Computed values

rutile HfO$_2$ in P4$_2$/mnm, (001) facet, slab thickness = 6.4 Å; PBE; electron affinity 2.2 eV; vs expt.: HfO2 (phase not stated): electron affinity 2.7 eV
beta-tridymite SiO2 in P63/mmc; PBE; formation energy -2.8 eV per atom; vs expt.: SiO2 (chalcedony, P3121): formation enthalpy -909.11 kJ/mol (298.15 K)
monoclinic GeSi$_2$C$_2$Sn in Cm; optB86b-vdW; density of states within about 0.2 eV of the Fermi level 0.074 states/eV per atom
SnGeSi10 in Pm; MACE-MPA-0 (machine-learned potential); longitudinal speed of sound in a polycrystal 6.779 km/s; transverse speed of sound in a polycrystal 3.778 km/s; elastic Debye temperature 448.6 K
rhombohedral MgCdZn$_2$S$_4$ in R3m; vdW-DF-cx; computed smallest direct gap 1.838 eV
trigonal SiGe in P3m1; PBE; lattice constant a 3.966 Å; lattice constant c 9.686 Å
hexagonal MoCu$_2$Rh in P$\bar{6}$m2, manganese at the molybdenum position ($\mathrm{Mn_{Mo}}$), dopant: Mn, 25%; WC; density of states within about 0.4 eV of the Fermi level 0.869 states/eV per atom
MgCoO2 in Pmn21, (100) surface, 6.6 Å film; r²SCAN (remark: not the ground state; doubtful: it includes the strain energy of another functional's geometry); surface energy 1.3 J/m²
hexagonal HgS in P6$_3$mc, aluminum at the mercury position ($\mathrm{Al_{Hg}}$) (site 2 of 3), on 1 of 18 sublattice sites; PBE+D3(BJ) (remark: doubtful: it includes the strain energy of another functional's geometry); substitution energy -1.8 eV
hexagonal Hf$_2$S in P6$_3$/mmc, (10$\bar{1}$0) facet, slab thickness = 5.9 Å; PET-OMat-S (machine-learned potential); surface energy 1.9 J/m²
triclinic Ca$_4$Hf$_3$SnO$_{12}$ in P$\bar{1}$; LDA; density 6.887 g/cm³; mean distance to the nearest neighbour 2.102 Å; lattice constant a 5.468 Å; lattice constant b 5.658 Å; lattice constant c 7.844 Å; mean distance from Sn to its 6 nearest neighbours 2.057 Å
orthorhombic HfV$_3$Si$_4$Ge$_4$ in C222; SevenNet-0 (machine-learned potential); shear modulus (Hill average) 45.19 GPa; Young's modulus (Hill average) 123.1 GPa; highest zone-centre vibration of the computed cell 340.1 cm⁻¹; energy of mixing from VSiGe and HfSiGe in the F222 structure 15.96 meV/atom
monoclinic CsBSe$_3$ in P2$_1$/c, (001) facet, slab thickness = 8.9 Å; PBEsol; surface energy 0.3 J/m²
trigonal LaYO$_3$ in P3m1, (11$\bar{2}$0) facet, slab thickness = 7.6 Å; HSE06@PBE; computed smallest direct gap 4.574 eV
2H-LiNbS$_2$ in P6$_3$/mmc; PBE; lattice constant a 3.370 Å; lattice constant c 12.94 Å; vs expt.: a = 3.331, c = 12.9 Å
gamma-Ge$_3$N$_4$ in Fd$\bar{3}$m, carbon at the nitrogen position ($\mathrm{C_{N}}$), on 1 of 16 sublattice sites; PBEsol; substitution energy 3.3 eV